Computed values

Q: What does r²SCAN give for cubic ordered In0.875Al0.125P in F-43m, No. 216?
A: The r2SCAN gap without the coupling is 1.38 eV.

Task: estimate the r²SCAN+rVV10 result for Mg(BF4)2 in C2/m.
Answer: energy above hull 62 meV/atom, cohesive energy 5.21 eV/atom and density 2.66 g/cm³

Task: estimate the r²SCAN+U+rVV10 result for C3H7NNiO7 in P212121.
Answer: energy of formation -0.9 eV per atom

Task: estimate the r²SCAN+U result for ZnNiRhO4 in Imma.
Answer: quadrupole coupling size (Ni) 5.85 MHz, highest NQR line (Ni) 3.03 MHz, field gradient Vzz (Rh) -6.61 ×10²¹ V/m² and field gradient's asymmetry (Rh) 0.26